With r2SCAN, we obtain for V_C-mediated Te_C diffusion in diamond-cubic carbon (Fd-3m, No. 227) (charge state 0) (remark: r2SCAN's barrier changed by -0.51 eV from the smaller supercell to the larger, so it may not be converged in the cell's size) an energy barrier for three-dimensional migration of 10.74 eV.

With HSE06, we obtain for Pt migration by the interstitial mechanism in SiC (F-43m) (3C, charge +2) an energy barrier for three-dimensional migration of 2.10 eV.

With HSE06, we obtain for C migration by the vacancy mechanism in BN (zinc-blende, on N's site, paired with a vacancy of N, charge 0) (remark: this method missed its lab check) a migration barrier in all three dimensions of 7.29 eV.

With r2SCAN, we obtain for V_O-mediated C_O diffusion in polar orthorhombic hafnium oxide (Pca21, No. 29) (charge state -2) an energy barrier for migration along [0 0 1] of 3.01 eV, an energy of the highest saddle point for an impurity jump of 3.01 eV, an upper-bound migration barrier for 2D percolation within the (1 0 0) plane of 3.05 eV and a three-dimensional diffusion barrier (upper limit) of 3.14 eV.

With r²SCAN on a learned potential's paths, we obtain for C vacancy diffusion in C4TaU3 (P2/c, No. 13) (path: the easiest) an activation energy for migration of 1.72 eV.

Calculations on F diffusing interstitially in zinc-blende boron arsenide (charge state -1) with CCSD(T) embedded in RPA+ (remark: The region's orbitals weren't clearly set apart from the rest in both structures, so the two regions may not be alike; this method missed its lab check) yield a migration barrier in all three dimensions of 0.85 eV.

Calculations on Sb migration by the interstitial mechanism in TiO2 (P42/mnm) (rutile, charge +5) with HSE06 (remark: r2SCAN's barrier changed by -0.58 eV from the smaller supercell to the larger, so it may not be converged in the cell's size) yield a migration barrier in the (0 0 1) plane of 1.55 eV.

With HSE06, we obtain for Hf diffusing interstitially in β-silicon nitride (P63/m, No. 176) (charge state +2, unpaired electrons: 2) an energy barrier for migration along [0 0 1] of 0.68 eV.

With CCSD(T) embedded in RPA+, we obtain for B diffusing interstitially in zinc-blende gallium arsenide (charge state -1) (remark: The region's orbitals weren't clearly set apart from the rest in both structures, so the two regions may not be alike) a migration barrier in all three dimensions of 0.88 eV.

With HSE06, we obtain for La diffusing interstitially in θ-alumina (C2/m, No. 12) (charge state +3) an energy barrier for migration along [0 1 0] of 1.49 eV.

Calculations on La diffusing interstitially in wurtzite aluminum nitride (charge state +3) with RPA+ on r²SCAN's orbitals (remark: In r2SCAN a form with the displaced host atom further from the guest, or the host further rearranged, lies up to 1.0 eV below the lowest compact form; this method missed its lab check) yield a migration barrier in the (0 0 1) plane of 1.75 eV.

With r2SCAN, we obtain for Mn diffusing interstitially in bixbyite indium oxide (charge state +2, unpaired electrons: 5) (remark: this method missed its lab check) a migration barrier in all three dimensions of 0.74 eV.

With HSE06, we obtain for V_O-mediated F_O diffusion in rutile germanium dioxide (P42/mnm, No. 136) (charge state +1) an energy barrier for three-dimensional migration of 3.77 eV and an energy of the highest saddle point for an impurity jump of 3.68 eV.

With RPA+ on r²SCAN's orbitals, we obtain for Ti diffusing interstitially in zircon-type hafnium silicate (charge state +2, unpaired electrons: 2) (remark: this method missed its lab check) a migration energy barrier in the [0 0 1] direction of 0.33 eV.

With r2SCAN, we obtain for Sn vacancy diffusion in rutile tin dioxide (charge state -4) (remark: In 72 sites r2SCAN's value is 2.70 eV, so it may not be converged with the cell's size; not checked against measurements) a single-hop diffusion barrier at the shortest hop distance of 3.20 Å of 2.44 eV.

With RPA+ on r²SCAN's orbitals, we obtain for S migration by the interstitial mechanism in CdTe (zinc-blende, charge 0) (remark: The final single points moved r2SCAN's barrier by +0.14 eV, so it depends on the k-points, or on which electronic state a run finds; this method missed its lab check) a migration barrier in all three dimensions of 0.44 eV.

With r2SCAN, we obtain for Cr migration by the interstitial mechanism in ZnSe (F-43m) (zinc-blende, charge +2, unpaired electrons: 4) an energy barrier for three-dimensional migration of 0.66 eV.

With r2SCAN, we obtain for Hf diffusing interstitially in zinc-blende ZnS (F-43m, No. 216) (charge state +4) (remark: In r2SCAN a form with the displaced host atom further from the guest, or the host further rearranged, lies up to 0.3 eV below the lowest compact form) an energy barrier for three-dimensional migration of 0.89 eV.